Computed values

orthorhombic DyAlO3 (dysprosium aluminum oxide) (Pnma) by the free ion's multiplets → free f ion's effective moment at 300 K 10.6 μB
monoclinic Eu2MoO6 (europium molybdenum oxide) (C2/c) by the free ion's multiplets → free f ion's effective moment at 300 K 3.1 μB
Sr4SmAsS4 (I4/m) by the free ion's multiplets → free f ion's effective moment at 300 K 1.6 μB
hexagonal NaU2Hf4P7 (sodium uranium hafnium phosphide) (P-6m2) by the free ion's multiplets → free f ion's effective moment at 300 K 3.7 μB
KTbS2 (R-3m) by the free ion's multiplets → free f ion's effective moment at 300 K 9.7 μB
rhombohedral CeYSb2 (cerium yttrium antimonide) (R-3m) by the free ion's multiplets → free f ion's effective moment at 300 K 2.6 μB